| Formula | Symmetry | System | Method | Result |
|---|---|---|---|---|
| InYC3N6 | No. 8 | - | PET-OMAD-S (machine-learned potential) | lowest optical-branch frequency at the BZ center (negative for an imaginary mode) 93.70 cm-1 |
| GaCoSc2Ge | No. 12 | -1.5% [100] uniaxial strain | MACE-MPA-0 (machine-learned potential) | E_strained − E_unstrained 1.362 meV/atom; longitudinal stress in uniaxial tension (+) or compression (−) -1.724 GPa |